Simulation summary

At the HSE06 ΔSCF on r2SCAN+rVV10 geometries level, a surface Zn atom (bonded to 3 O, and to Cl of the adsorbate; 1.4 Å below the adsorbate-free surface's top heavy atom) beside reacted Cl2 (split into Cl (on Zn) and Cl (on O and Zn)) on ZnO(0001) (wurtzite, hydroxylated, 5.6 bridging OH/nm²) (adsorbed at a surface density of 0.92 × 10¹⁴ per cm²) (remark: its lab check passed, but had no case like this; the slab has an unscreened polarization field; the slab's own field lowers the top's lines by roughly 0.2 eV against the substrate's; its calibration, in a metal, may not carry over; other products may be lower) shows an E$_B$(Zn 2p3/2) (adsorbate-free surface E$_{vac}$ = 0, calibrated to one experimental line) of 1024.54 eV.